Simulation summary

wurtzite AlN (space group P6_3mc), Zr substituting for Al, zero net charge, N↑ − N↓ = 1 by r2SCAN → Zr displacement from the ideal lattice site 0.23 Å
zinc-blende AlP (space group F-43m), Zr substituting for Al, charge state +1 by r2SCAN → Zr displacement from the ideal lattice site 0.01 Å